SiH3 adsorbed at the (011) face of IrSi with Si termination (axis convention b < a < c)
functional: rev-vdW-DF2
remark: this method missed its lab check; some starts fell apart, so it may be short-lived
formation energy (against SiH4(g) and H2(g)): -1.43 eV

surface-bound Al(CH3CH(CH2)CH3) on IrAl (110), Al/Ir-terminated
functional: optB88-vdW//rev-vdW-DF2
remark: the same calculation in rev-vdW-DF2 missed its lab check
formation energy (against Al(s), CH4(g) and H2(g)): 0.40 eV

Mo(CH3NCH2) on the Mo/Si-terminated (110) surface of tetragonal MoSi2
functional: RPBE//rev-vdW-DF2
remark: the same calculation in rev-vdW-DF2 missed its lab check
formation energy (against Mo(s), CH4(g), NH3(g) and H2(g)): 3.93 eV

B2 on CsCl-type RuSi(110) terminated by both Ru and Si
functional: rev-vdW-DF2
remark: this method missed its lab check
formation energy (against BH3(g) and H2(g)): -0.80 eV

CH2OH adsorbed on CH2CHCH2-precovered Rh(111) with 3.0 CH2CHCH2 per nm², 1.01 nm² of surface per periodic cell
functional: optB88-vdW//rev-vdW-DF2
remark: the same calculation in rev-vdW-DF2 missed its lab check on clean surfaces
formation energy (against CH4(g), H2O(g) and H2(g)): 1.09 eV
change in adsorption energy from the clean surface (positive if weaker): 0.21 eV

O-vacancy defect near the interface between Al2O3 and Ge(001), 3.4 Å into the amorphous Al2O3 from interface 2, the lower (001) face of Ge against Al2O3, at a site bonded to 3 Al, Fermi level at the VBM of Ge, against O2 molecules
functional: HSE06
remark: one site in one model; a nearby site is lower; a lower state of another sort isn't counted; includes a wider rearrangement of the stack; not converged with the cell's size; a lower structure may be missing; not checked against measurements
formation energy (charge +2): 4.45 eV

AlCpI adsorbed on Al/Ni-terminated NiAl(110)
functional: r2SCAN+rVV10//rev-vdW-DF2
remark: the same calculation in rev-vdW-DF2 missed its lab check; some starts fell apart, so it may be short-lived
formation energy (against Al(s), CH4(g), HI(g) and H2(g)): 3.80 eV

F_O in amorphous In-Ga-Zn-O (In:Ga:Zn = 3:1:2), EF = EC, relative to ½F2 and ½O2, O site with In neighbors at 2.10, 2.18, 2.21 and 2.27 Å in the pristine host
functional: r2SCAN
remark: a learned potential made the glass; not checked against measurements; one site in one model; in a larger cell the conduction band may take its electrons; includes a lasting rearrangement of the glass
formation energy (charge -1): 1.50 eV

N on O's site in amorphous In-Ga-Zn oxide (In:Ga:Zn = 1:1:2), at an O site originally bonded to Zn at 1.92 Å, Zn at 1.95 Å, In at 2.11 Å, Fermi level at the conduction band minimum, against ½N2 and ½O2
functional: DD-PBE0
remark: a learned potential made the glass; not checked against measurements, and a related check on crystals missed; one site in one model
formation energy (charge -1): 3.55 eV

Al(acac) adsorbed on Al-terminated θ-CuAl2(001) precovered with 10.9 O per nm², 1.46 nm² cell, acac: acetylacetonate
functional: rev-vdW-DF2
remark: this method missed its lab check on clean surfaces; the surface itself rearranges; the layer rearranges into a lower form than its reference; may include a further rebuilding of the surface
formation energy (against Al(s), CH4(g), H2O(g) and H2(g)): 2.28 eV
change in adsorption energy from the clean surface (positive if weaker): -0.72 eV

CH3C(CH)CH3 on the (111) surface of nickel
functional: optB88-vdW//rev-vdW-DF2
remark: the same calculation in rev-vdW-DF2 missed its lab check
formation energy (against CH4(g) and H2(g)): 2.74 eV

peroxide defect formed by hole self-trapping (charge state +2) in amorphous In-Ga-Zn-O (In:Ga:Zn = 2:1:1), on atoms within a few Å of an O site at the top of the valence band, originally bonded to Zn at 1.90 Å, Ga at 1.97 Å, In at 2.05 Å, Fermi level at the conduction band minimum, against the perfect film
functional: HISS
remark: a learned potential made the glass; not checked against measurements, and a related check on crystals missed; one site in one model
formation energy (charge +2): 3.95 eV

Ti(CH2)(CH3) on Si-terminated C54-TiSi2(111)
functional: r2SCAN+rVV10//rev-vdW-DF2
remark: the same calculation in rev-vdW-DF2 missed its lab check
formation energy (against Ti(s), CH4(g) and H2(g)): 0.77 eV

cyclo[C(CH3)(SiH)CHCHCHCH]* on Si-terminated PtSi(011) (lattice axes b < a < c)
functional: rev-vdW-DF2
remark: this method missed its lab check
formation energy (against CH4(g), SiH4(g) and H2(g)): 4.69 eV

Cl_O in amorphous In-Zn oxide (In:Zn = 1:3), O site with initial bond lengths O–In 2.08, 2.11, 2.35 Å and O–Zn 2.15 Å, Fermi level at the CBM, chemical potentials from ½Cl2 and ½O2
functional: r2SCAN
remark: a learned potential made the glass; not checked against measurements; one site in one model
formation energy (charge +1): 1.13 eV

CHCH(O)CHC on the (111) surface of iridium
functional: rev-vdW-DF2
remark: this method missed its lab check
formation energy (against CH4(g), H2O(g) and H2(g)): 4.76 eV

CH2CH2OH adsorbed on Ru(0001)
functional: r2SCAN+rVV10//rev-vdW-DF2
remark: the same calculation in rev-vdW-DF2 missed its lab check
formation energy (against CH4(g), H2O(g) and H2(g)): 1.17 eV

SiN(C(CH3)(NCH(CH3)2))(CH(CH3)2)(ads) on Cu(111)
functional: r2SCAN+rVV10//rev-vdW-DF2
remark: the same calculation in rev-vdW-DF2 missed its lab check
formation energy (against CH4(g), NH3(g), SiH4(g) and H2(g)): 6.25 eV

H_i in a-Ga-Zn-O (Ga:Zn = 1:5), mean over 19 sites with 3 Zn around the hydroxyl's O, Fermi level at the conduction band minimum, against ½H2
functional: HSE06
remark: a learned potential made the glass; not checked against measurements
formation energy (charge +1): -0.49 eV

NBN on the (321) surface of molybdenum
functional: optB88-vdW//rev-vdW-DF2
remark: the same calculation in rev-vdW-DF2 missed its lab check
formation energy (against NH3(g), BH3(g) and H2(g)): -3.56 eV

Rh(CH3CH(CH2)CH3)(PF3)2 adsorbed on Al/Rh-terminated RhAl(110)
functional: optB88-vdW//rev-vdW-DF2
remark: the same calculation in rev-vdW-DF2 missed its lab check
formation energy (against Rh(s), CH4(g), HF(g), PH3(g) and H2(g)): -3.02 eV

a vacancy of Ta in amorphous TaB2, mean over sites
functional: r2SCAN
remark: not checked against measurements; a learned potential made the glass; sites were chosen for an easy hop of the host's atom
formation energy (against bulk Ta): 2.41 eV

PH2 on the (111) surface of platinum
functional: rev-vdW-DF2
remark: this method missed its lab check
formation energy (against PH3(g) and H2(g)): -2.09 eV

F_O in amorphous In-Zn oxide (In:Zn = 2:1), O site originally coordinated by Zn (2.09 Å) and three In (2.15, 2.17, 2.21 Å), EF at the CBM, referenced to ½F2 and ½O2
functional: DD-PBE0
remark: a learned potential made the glass; not checked against measurements; one site in one model
formation energy (charge +1): -1.18 eV